K2Cd6Sn3 (P-62m) / r²SCAN+rVV10 / elongation of the Wulff polyhedron 1.45 / equilibrium morphology flatness 1 / fractional area of the dominant set of symmetry-equivalent faces on the Wulff polyhedron 60 % / weighted surface energy of the Wulff shape 0.52 J/m^2 / formation energy at a particle size of 5 nm -0.026 eV atom⁻¹ / sphericity Ψ of the equilibrium particle shape 0.92
AlPO4 (I-4, No. 82) / r²SCAN / rigidity modulus 24 GPa / elastic modulus (E) 52 GPa [experiment: AlPO4 (berlinite, P3121): shear modulus = 33 GPa (single crystal, 298 K, isotropic average)]